First-principles data

At the r2SCAN+U (on a learned potential's structures, which DFT didn't relax again where its forces were small, with any size correction from that potential's own relaxations) level, V2Tm2O7 [P21, no. 4] (remark: here with no correction for the supercell's size) shows a migration barrier for O by vacancies in all three directions of 1.29 eV. According to r2SCAN+U (on a learned potential's structures, which DFT didn't relax again where its forces were small, with any size correction from that potential's own relaxations), La4Cu3WO12 [P21/c] (ion: O, by: vacancy, directions: 3) (remark: here with no correction for the supercell's size) has a migration barrier for O by vacancies in all three directions of 0.94 eV. According to r2SCAN+U (on a learned potential's structures, which DFT didn't relax again where its forces were small, with any size correction from that potential's own relaxations), WCu3Ac4O12 [R-3c, no. 167] (ion: O, by: vacancy, directions: 3) (remark: here with no correction for the supercell's size) has a migration barrier for O by vacancies in all three directions of 0.60 eV. According to r2SCAN+U (on a learned potential's structures, which DFT didn't relax again where its forces were small, with any size correction from that potential's own relaxations), Cu2Ce15O32 [I4/mmm, no. 139] (ion: O, by: vacancy, directions: 3) (remark: here with no correction for the supercell's size) has a migration barrier for O by vacancies in all three directions of 0.90 eV. At the r2SCAN+U (on a learned potential's structures, which DFT didn't relax again where its forces were small, with any size correction from that potential's own relaxations) level, ThCoO3 [Pnma, no. 62] (ion: O, by: vacancy, directions: 3) (remark: here with no correction for the supercell's size) shows a migration barrier for O by vacancies in all three directions of 0.89 eV. According to r2SCAN (on a learned potential's structures, which DFT didn't relax again where its forces were small, with any size correction from that potential's own relaxations), NbTlO3 [R3m, no. 160] (ion: O, by: vacancy, directions: 3) has a migration barrier for O by vacancies in all three directions of 0.40 eV. According to r2SCAN (on a learned potential's structures, which DFT didn't relax again where its forces were small, with any size correction from that potential's own relaxations), cubic TiEuO3 has a migration barrier for O by vacancies in all three directions of 0.74 eV. According to r2SCAN (on a learned potential's structures, which DFT didn't relax again where its forces were small, with any size correction from that potential's own relaxations), Be3ZnO4 [P-43m, no. 215] (ion: O, by: vacancy, directions: 3) (remark: here with no correction for the supercell's size) has a migration barrier for O by vacancies in all three directions of 0.88 eV. According to r2SCAN+U (on a learned potential's structures, which DFT didn't relax again where its forces were small, with any size correction from that potential's own relaxations), MoO3 [P63] (ion: O, by: vacancy, directions: 3) (remark: here with no correction for the supercell's size) has a migration barrier for O by vacancies in all three directions of 0.88 eV. At the r2SCAN (on a learned potential's structures, which DFT didn't relax again where its forces were small, with any size correction from that potential's own relaxations) level, CrAl2La3O9 [C2, no. 5] (ion: O, by: vacancy, directions: 3) shows a migration barrier for O by vacancies in all three directions of 0.85 eV. At the r2SCAN+U (on a learned potential's structures, which DFT didn't relax again where its forces were small, with any size correction from that potential's own relaxations) level, double perovskite TiCoLa2O6 shows a migration barrier for O by vacancies in all three directions of 0.83 eV. According to r2SCAN (on a learned potential's structures, which DFT didn't relax again where its forces were small, with any size correction from that potential's own relaxations), TaAgO3 [R-3c, no. 167] (ion: O, by: vacancy, directions: 3) (remark: here with no correction for the supercell's size) has a migration barrier for O by vacancies in all three directions of 0.53 eV.